First-principles data

At the HSE06 level, LuScV2O8 [I-4m2] shows a formation enthalpy of -3.06 eV/atom.

At the LDA level, tetragonal LaAu4ZnIn [I-4m2, no. 119] shows a computed bandgap of 0.00 eV.

According to B3LYP+SOC, InGa3As2Sb2 [Amm2] (at 4 GPa) has an atomic volume of 26.8 Å³ per atom.

At the OFR2 level, cubic Hf3ZrCN3 [Pm-3m, no. 221] shows a formation enthalpy of -1.82 eV/atom.

At the HSE06 level, orthorhombic Cr4N [Cmmm, no. 65] (at 7.5 GPa) shows a near-Fermi-level density of states (DOS, window half-width ≈ 0.2 eV) of 0.741 states/eV per atom.

At the PBEsol level, KLaTi2O6 [Imm2] shows a formation enthalpy of -3.14 eV/atom.

At the HSE06 level, hexagonal MoN2 [P-6m2, no. 187] (biaxially strained by -3% in the (0001) plane) shows a computed minimum direct band gap of 1.805 eV.

At the PET-OMat-S (machine-learned potential) level, monoclinic KNaAg2C4N4 [P2/m, no. 10] (at 6 GPa) shows a lowest ω_opt(Γ) (< 0 if imaginary) of 25.56 cm-1.

According to HSE06, trigonal RbMgSbI6 [P312, no. 149] (at 8 GPa) has a computed bandgap of 2.69 eV.

According to PET-OMAD-S (machine-learned potential), HgPb3Se3Te [R3m] (at 2 GPa) has a lowest ω_opt(Γ) (< 0 if imaginary) of 22.53 cm-1.

According to r2SCAN, orthorhombic SiSn [Fmmm, no. 69] (biaxially strained by -0.8% in the (010) plane) has an E_strained − E_unstrained of 1.390 meV per atom and a mean in-plane stress (negative in compression) of -0.977 GPa.

According to PET-OMat-S (machine-learned potential), rhombohedral CdScSe2 [R-3m, no. 166] has a bulk modulus K of 50 GPa.